First-principles data

Ga1 O6 Sr2 V1 (space group Fm-3m), neutral vanadium-site vacancy (v_{V}), 40-atom supercell / GGA-PBE / average outward movement of the atoms coordinating the defect site: 0.137 Å / maximum displacement of a host atom from its unrelaxed position: 0.137 Å
Zr6AlSiC4 (space group P-6m2), neutral Zr vacancy (site 2 of 3), 36-atom cell / GGA-PBEsol / average outward movement of the atoms coordinating the defect site: 0.166 Å / maximum displacement of a host atom from its unrelaxed position: 0.736 Å
Cd1 Hg3 Te6 Zn2 (space group P3m1), neutral mercury-site vacancy (V_{Hg}) (site 1 of 3), 36-atom supercell / GGA-PBEsol / average outward movement of the atoms coordinating the defect site: -0.336 Å / maximum displacement of a host atom from its unrelaxed position: 0.357 Å
FePt2Hg (space group P4/mmm), neutral Hg vacancy, 32-atom cell / GGA-PBE / average outward movement of the atoms coordinating the defect site: -0.097 Å / maximum displacement of a host atom from its unrelaxed position: 0.317 Å
Ga3 In2 Sb5 (space group P1), neutral gallium-site vacancy (V_{Ga}) (site 2 of 3), 30-atom supercell / r²SCAN / average outward movement of the atoms coordinating the defect site: -0.260 Å / maximum displacement of a host atom from its unrelaxed position: 0.601 Å
Ba2 O6 Ti1 Zr1 (space group Fm-3m), neutral barium-site vacancy (V_{Ba}), 30-atom supercell / GGA-PBEsol / average outward movement of the atoms coordinating the defect site: 0.064 Å / maximum displacement of a host atom from its unrelaxed position: 0.088 Å
Cd1 Mg1 O6 Zn4 (space group P3m1), neutral zinc-site vacancy (V_{Zn}) (site 1 of 4), 36-atom supercell / GGA-PBE / average outward movement of the atoms coordinating the defect site: 0.310 Å / maximum displacement of a host atom from its unrelaxed position: 0.400 Å
Ge3 Si2 Sn1 (space group P3m1), neutral tin-site vacancy (V_{Sn}), 24-atom supercell / GGA-PBE / average outward movement of the atoms coordinating the defect site: -0.378 Å / maximum displacement of a host atom from its unrelaxed position: 0.594 Å
Hf1 N3 Zr2 (space group P-3m1), neutral hafnium on the zirconium site (Hf_{Zr}) (site 2 of 2), 36-atom supercell / GGA-PBE / average outward movement of the atoms coordinating the defect site: -0.022 Å / maximum displacement of a host atom from its unrelaxed position: 0.023 Å
Ir2PdCuB2 (space group Cc), neutral Ir-on-B antisite (next to 1 Cu, 4 Ir and 2 Pd), 24-atom cell / GGA-PBE / average outward movement of the atoms coordinating the defect site: 0.217 Å / maximum displacement of a host atom from its unrelaxed position: 0.685 Å
Al1 As5 Ga2 In2 (space group R3m), neutral indium on the arsenic site (In_{As}) (next to 1 Al and 3 In), 40-atom supercell / GGA-PBEsol / average outward movement of the atoms coordinating the defect site: 0.135 Å / maximum displacement of a host atom from its unrelaxed position: 0.294 Å
WMo3S3Te5 (space group Cm), neutral Mo vacancy (site 3 of 3), 24-atom cell / r2SCAN+rVV10 / average outward movement of the atoms coordinating the defect site: -0.142 Å / maximum displacement of a host atom from its unrelaxed position: 1.931 Å
Ge1 O8 Si3 (space group C2/m), neutral germanium on the silicon site (Ge_{Si}) (site 2 of 2), 36-atom supercell / GGA-PBEsol / average outward movement of the atoms coordinating the defect site: 0.070 Å / maximum displacement of a host atom from its unrelaxed position: 0.082 Å
Co1 Fe2 Mn2 (space group I4mm), neutral cobalt-site vacancy (V_{Co}), 25-atom supercell / GGA-PBEsol / average outward movement of the atoms coordinating the defect site: -0.096 Å / maximum displacement of a host atom from its unrelaxed position: 0.100 Å
Mg4CdZnO6 (space group P2/m), neutral O vacancy (site 3 of 4), 24-atom cell / r²SCAN / average outward movement of the atoms coordinating the defect site: 0.024 Å / maximum displacement of a host atom from its unrelaxed position: 0.030 Å
Ge1 Si1 Th2 (space group Pmc2_1), neutral thorium-site vacancy (V_{Th}) (next to 4 Ge and 3 Si), 32-atom supercell / r²SCAN / average outward movement of the atoms coordinating the defect site: 0.036 Å / maximum displacement of a host atom from its unrelaxed position: 0.241 Å
Ba4 In2 S5 Te2 (space group P4/mbm), neutral sulfur on the tellurium site (S_{Te}), 26-atom supercell / GGA-PBE / average outward movement of the atoms coordinating the defect site: -0.062 Å / maximum displacement of a host atom from its unrelaxed position: 0.069 Å
Se1 Sn1 Te1 Zn1 (space group R3m), neutral tellurium on the tin site (Te_{Sn}), 28-atom supercell / PBE+D3(BJ) / average outward movement of the atoms coordinating the defect site: 0.028 Å / maximum displacement of a host atom from its unrelaxed position: 0.944 Å
spinel CdCr2Se4, neutral chromium-site vacancy (V_{Cr}), 28-atom supercell / GGA-PBEsol / average outward movement of the atoms coordinating the defect site: 0.074 Å / maximum displacement of a host atom from its unrelaxed position: 0.095 Å
C2 Si1 Ta1 (space group P6_3mc), neutral carbon-site vacancy (V_{C}) (next to 1 Si and 3 Ta), 32-atom supercell / GGA-PBEsol / average outward movement of the atoms coordinating the defect site: -0.137 Å / maximum displacement of a host atom from its unrelaxed position: 0.189 Å
Hg2 S3 Se1 Zn2 (space group P3m1), neutral zinc-site vacancy (V_{Zn}) (site 2 of 2), 32-atom supercell / GGA-PBEsol / average outward movement of the atoms coordinating the defect site: -0.061 Å / maximum displacement of a host atom from its unrelaxed position: 0.288 Å
Al1 As2 Ga1 (space group Cm), neutral arsenic-site vacancy (V_{As}) (site 1 of 4), 36-atom supercell / DFT-LDA / average outward movement of the atoms coordinating the defect site: -0.279 Å / maximum displacement of a host atom from its unrelaxed position: 0.465 Å
WMoSTe3 (space group P3m1), neutral S-on-W antisite, 24-atom cell / rev-vdW-DF2 / average outward movement of the atoms coordinating the defect site: 0.103 Å / maximum displacement of a host atom from its unrelaxed position: 0.159 Å
MgSc4CdAl2 (space group R-3m), neutral Sc-on-Al antisite, 32-atom cell / DFT-LDA / average outward movement of the atoms coordinating the defect site: -0.006 Å / maximum displacement of a host atom from its unrelaxed position: 0.134 Å
Ni1 Ti2 (space group Fm-3m), neutral titanium-site vacancy (V_{Ti}), 24-atom supercell / GGA-PBEsol / average outward movement of the atoms coordinating the defect site: 0.109 Å / maximum displacement of a host atom from its unrelaxed position: 0.190 Å
Mo2 Se1 Te7 V2 (space group P3m1), neutral tellurium-site vacancy (v_{Te}) (site 6 of 7), 36-atom supercell / r2SCAN+rVV10 / average outward movement of the atoms coordinating the defect site: 0.490 Å / maximum displacement of a host atom from its unrelaxed position: 1.696 Å
InGaAl2Sb4 (space group P3m1), neutral In-on-Ga antisite, 32-atom cell / GGA-PBEsol / average outward movement of the atoms coordinating the defect site: 0.114 Å / maximum displacement of a host atom from its unrelaxed position: 0.159 Å
Fe1 O3 P1 (space group R3m), neutral phosphorus-site vacancy (V_{P}), 40-atom supercell / GGA-PBEsol / average outward movement of the atoms coordinating the defect site: 0.188 Å / maximum displacement of a host atom from its unrelaxed position: 0.566 Å
Pb2 Se3 Sn1 (space group P2/m), neutral selenium-site vacancy (V_{Se}) (site 2 of 4), 24-atom supercell / GGA-PBEsol / average outward movement of the atoms coordinating the defect site: -0.099 Å / maximum displacement of a host atom from its unrelaxed position: 0.244 Å
Ba3CdF8 (space group Pm), neutral Ba vacancy (site 1 of 3), 24-atom cell / GGA-PBEsol / average outward movement of the atoms coordinating the defect site: 0.219 Å / maximum displacement of a host atom from its unrelaxed position: 0.365 Å
AuCu2I3 (space group P3m1), neutral Cu vacancy (site 4 of 4), 36-atom cell / GGA-PBEsol / average outward movement of the atoms coordinating the defect site: -0.008 Å / maximum displacement of a host atom from its unrelaxed position: 0.089 Å
HgZnO2 (space group R3m), neutral Hg vacancy, 28-atom cell / GGA-PBEsol / average outward movement of the atoms coordinating the defect site: -0.006 Å / maximum displacement of a host atom from its unrelaxed position: 0.250 Å